{"compound": "Mg2VI6", "space_group": "C2/m", "system": "sheet, 1 layer", "method": "HSE06+D3(BJ)", "remark": "doubtful", "electron effective mass m* [m_0]": 1.32}
{"compound": "monoclinic BaSrAg₄Sn₂S₄Se₄", "space_group": "P2", "method": "r2SCAN", "electron effective mass m* [m_0]": 0.28}
{"compound": "monoclinic Bi₆Se₂S₄Te₃", "space_group": "Cm", "method": "LDA", "electron effective mass m* [m_0]": 0.16}
{"compound": "tetragonal CsKPdH₂ (cesium potassium palladium hydride)", "space_group": "I4mm", "method": "r2SCAN", "electron effective mass m* [m_0]": 0.40}